Simulation summary

crystal	space group	case	functional	ρλ figure of merit for basal-plane transport [10⁻¹⁶ Ω m²]	out-of-plane (c-axis) ρλ product [10⁻¹⁶ Ω m²]
ScTe	P-6m2	-	DFT-r2SCAN	11.79	13.76
CaPdAuZn	R3m, No. 160	on the lattice of CaPdCuZn	DFT-r2SCAN	11.57	19.91
CuZrSe₂	P3̄m1, No. 164	-	DFT-PBEsol	11.01	66.18
ZnAg	I4₁/amd, No. 141	-	DFT-r2SCAN	8.997	18.83